compound & case & functional & net Bader charge of the reacting H atom at the TS [e] & net Bader charge of the reacting Hf atom at the TS [e] \\
\hline
α-cristobalite SiO2(101) with 4.9 single silanols per nm² & reaction O-H* + Hf(MeCp)2Me(OMe) → O-Hf(MeCp)2Me* + MeOH (Hf(MeCp)2Me(OMe) = methoxo(methyl)bis(methylcyclopentadienyl)hafnium), 1.63 nm² cell & r2SCAN+rVV10 & 0.65 & 2.27 \\